r2SCAN gives the (021) surface of Mn3B in Cmcm (ending in Mn over MnB) an outward displacement of the outermost Mn atoms relative to the slab centre of -0.04 Å.
r2SCAN predicts that the (011) facet of orthorhombic Pt2MgCa2 in Immm, #71 (Ca termination above Pt) has an outward displacement of the outermost Ca atoms relative to the slab centre of 0.10 Å.
r2SCAN predicts that the (001) facet of tetragonal Cu2ErSi2 in I4/mmm, #139 (half a layer of Er termination above Si) has an outward displacement of the outermost Er atoms relative to the slab centre of -0.38 Å.
r2SCAN gives the (100) facet of orthorhombic GaMg4Sr in Cmcm, #63 (GaMg4Sr termination above GaMg4Sr) an outward displacement of the outermost Sr atoms relative to the slab centre of 0.10 Å and an outward displacement of the outermost Ga atoms relative to the slab centre of 0.04 Å.
r2SCAN gives the (011) facet of monoclinic Ir3Si5 in P2_1/c, #14 (Si termination above half a layer of Si, half a layer of Ir4Si2, Ir, half a layer of Si, Si, Si and IrSi) an outward displacement of the outermost Si atoms relative to the slab centre of -0.35 Å.
r2SCAN gives the (100) facet of orthorhombic NiErB4 in Pbam, #55 (B termination above B, ErNiB, B, B, ErNiB, B, B, B and B) an outward displacement of the outermost B atoms relative to the slab centre of -0.28 Å.
r2SCAN gives the (001) facet of monoclinic LaBa5O6 in C2/m, #12 (half a layer of Ba termination above 3 O) an outward displacement of the outermost Ba atoms relative to the slab centre of -0.12 Å.
r2SCAN+rVV10 predicts that the (010) facet of triclinic C30H26Cu3N4O10 in P-1, #2 (H (out of 4 H) termination above half a layer of H, C, C, half a layer of H, C, 3 H (out of 4 H) and C) has an outward displacement of the outermost H atoms relative to the slab centre of -0.19 Å.
r2SCAN predicts that the (10-1) facet of two-layer pseudowollastonite (CaSiO3) (O termination above Ca) has an outward displacement of the outermost O atoms relative to the slab centre of -0.16 Å.
r2SCAN gives the (101) facet of tetragonal Ru2LaSi2 in I4/mmm, #139 (Si termination above Ru) an outward displacement of the outermost Si atoms relative to the slab centre of -0.06 Å.
r2SCAN gives the (10-12) facet of hexagonal PdSrAs in P6_3/mmc, #194 (PdAs termination above 2 Sr) an outward displacement of the outermost Pd atoms relative to the slab centre of -0.08 Å and an outward displacement of the outermost As atoms relative to the slab centre of -0.14 Å.
r2SCAN+rVV10 predicts that the (210) facet of tetragonal HfBa2Te2S2 in I4/mmm, #139 (HfBa2Te2S2 termination above HfBa2Te2S2) has an outward displacement of the outermost Te atoms relative to the slab centre of 0.48 Å, an outward displacement of the outermost Ba atoms relative to the slab centre of -0.36 Å, an outward displacement of the outermost Hf atoms relative to the slab centre of -0.25 Å and an outward displacement of the outermost S atoms relative to the slab centre of -0.13 Å.
r2SCAN+rVV10 gives the (102) surface of Ag2InGaTe4 in I-42m (ending in Ag2InGaTe4 over Ag2InGaTe4) an outward displacement of the outermost Ag atoms relative to the slab centre of -0.66 Å, an outward displacement of the outermost Ga atoms relative to the slab centre of -0.67 Å and an outward displacement of the outermost In atoms relative to the slab centre of -0.72 Å.
r2SCAN predicts that the (010) facet of orthorhombic CrHoB4 in Pbam, #55 (2 B termination above Ho) has an outward displacement of the outermost B atoms relative to the slab centre of -0.12 Å.
r2SCAN+U predicts that the (210) facet of perovskite NiKF3 in Pm-3m, #221 (half a layer of KF termination above NiF2) has an outward displacement of the outermost K atoms relative to the slab centre of -0.21 Å and an outward displacement of the outermost F atoms relative to the slab centre of -0.05 Å.
r2SCAN predicts that the (0001) surface of Nb10Si6C in P-31m (ending in half a plane of Nb over Nb3Si3) has an outward displacement of the outermost Nb atoms relative to the slab centre of -0.09 Å.
r2SCAN predicts that the (11-1) facet of wolframite NbInO4 (O termination above O and O) has an outward displacement of the outermost O atoms relative to the slab centre of -0.07 Å.
r2SCAN+rVV10 predicts that the (100) surface of BaTm2S4 in Pnma (ending in Ba over S) has an outward displacement of the outermost Ba atoms relative to the slab centre of -0.28 Å.
r2SCAN predicts that the (010) facet of double perovskite ScSr2SbO6 in P2_1/c, #14 (2 O termination above Sr2ScSbO2) has an outward displacement of the outermost O atoms relative to the slab centre of -0.29 Å.
r2SCAN gives the (100) facet of monoclinic Ca2Sb2O2Se3 in C2/m, #12 (half a layer of Se termination above Ca) an outward displacement of the outermost Se atoms relative to the slab centre of 0.24 Å.
r2SCAN predicts that the (012) surface of V6O13 in Fmmm (ending in 0.5 O (out of VO) over V) has an outward displacement of the outermost O atoms relative to the slab centre of 0.13 Å.
r2SCAN+rVV10 predicts that the (0001) facet of trigonal Bi2Se in P-3m1, #164 (Bi termination above Bi and Se) has an outward displacement of the outermost Bi atoms relative to the slab centre of 0.05 Å.
r2SCAN predicts that the (010) facet of orthorhombic OsLa3 in Pnma, #62 (La termination above LaOs) has an outward displacement of the outermost La atoms relative to the slab centre of -0.15 Å.
r2SCAN gives the (10-10) facet of CaCu5-type Pt5Nd (half a layer of NdPt termination above Pt) an outward displacement of the outermost Pt atoms relative to the slab centre of -0.09 Å and an outward displacement of the outermost Nd atoms relative to the slab centre of -0.40 Å.